According to PBEsol, a pair made of an Al monovacancy and Si at the Al position in theta-aluminum(III) oxide (in the lowest-energy configuration along its migration path) (remark: a rival form or path lies close; not checked against measurements) has a relaxation volume (charge -2, Fermi level at the valence band top) of -2.4 Å³ and a relaxation volume (charge -2, Fermi level at the conduction band bottom) of -16.8 Å³.
According to r2SCAN+rVV10, the reaction NiCp2 → Ni(C5H5)* + C5H5* (NiCp2 = bis(cyclopentadienyl)nickel) on bare Ru(0001) (1.01 nm² cell) (remark: this method missed its lab check on barriers; a higher saddle may lie on the way; crowded by its periodic images) has a transition-state energy (relative to the separated reactants) of -3.53 eV.
According to HSE06 on r2SCAN geometries, an In atom (bonded to 5 O; 2.69 Å from the defect) at interstitial H (charge +1; as a hydroxyl; nearest metals In at 2.6 Å, In at 2.7 Å, In at 2.7 Å, Zn at 2.9 Å and Ga at 3.0 Å) in amorphous phase of In-Ga-Zn-O with 3:1:2 cation stoichiometry (remark: such values missed their lab check, which had only other elements; a learned potential made the glass; the structure isn't a minimum in HSE06) has a quadrupole coupling C_Q of ¹¹⁵In of 215 MHz.
At the rev-vdW-DF2 level, the reaction cyclo[CH(SiI2)CHCHCHCH]* → cyclo[CH(SiI)CHCHCHCH]* + I* on Si-terminated hexagonal MoSi2(10-11) (remark: this method missed its lab check; the surface itself rearranges; no saddle, as the path falls straight to the products) shows an energy of the proposed path's top above the adsorbed reactant of 0.36 eV.